Simulation summary

compound & symmetry & system & theory & remark & migration energy at +2% biaxial strain in the (001) plane for the most favorable orientation [eV] & E_m under [110] uniaxial stress at +1% strain (most favourable orientation) [eV] \\
\hline
calcium fluoride CaF2 & Fm-3m, #225 & Br_i diffusion, path: the lowest for long-range travel within one plane, charge -1 & r2SCAN & a rival form or path lies close; not checked against measurements & 0.333 & 0.295 \\